Computed values

With HSE06, we obtain for CuAlSbCl (Pmm2) a density of 3.98 g/cm3.
With r²SCAN+rVV10, we obtain for YGaS (P4/nmm) a density of 4.97 g/cm3, a cohesive energy of the solid of 4.96 eV per atom and a DOS at the Fermi level of 0.512 per eV per atom.
With r²SCAN+rVV10, we obtain for F4 O1 Tl1 V1 (P2_1/c, monoclinic) a density of 5.60 g/cm3, an energy relative to competing phases of -68 meV per atom and a cohesive energy of the solid of 4.69 eV per atom.
Calculations on the strontium calcium nitride SrCa2N2 (P-3m1, trigonal) with r²SCAN yield a density of 3.51 g/cm3 and an energy relative to competing phases of 38 meV per atom.